{"compound": "bare Cu(111) surface relative to amorphous HfO2 with 6.7 OH nm⁻²", "system": "initial uptake of tetrakis(tert-butoxo)hafnium after the inhibitor bis(dimethylamino)dimethylsilane (100 Pa; a layer with a one-molecule gap in each cell wherever it stays), under 10 Pa of precursor", "method": "transition-state theory on rev-vdW-DF2//r2SCAN+rVV10 (no better than guessing on published processes)", "remark": "this method missed its lab check on sticking probabilities; first steps on ideal surfaces, not a film's selectivity; one patch of a glass that a learned potential made; the limits are for a further step that takes 1 s or no time; this approach missed its lab check on selectivity; uptake on HfO2 is rough", "lower limit of log10 of the uptake rate on Cu(111) over that on HfO2 (250 °C)": -2.3, "lower limit of log10 of the uptake rate on Cu(111) over that on HfO2 (350 °C)": -3.2, "upper limit of log10 of the uptake rate on Cu(111) over that on HfO2 (250 °C)": 0.6, "upper limit of log10 of the uptake rate on Cu(111) over that on HfO2 (350 °C)": 1.1}